Computed values

[DFT-r2SCAN] Fe6CoPdNi2 (P4mm): DOS near EF (about ±0.4 eV) = 0.699 states/eV per atom, spin polarization P close to the Fermi level = -64.20 %, largest atomic spin magnetic moment = 3.165 Bohr magnetons
[revPBE] alpha-Ti2O3 (remark: doubtful): DOS near EF (about ±0.4 eV) = 0.467 states/eV per atom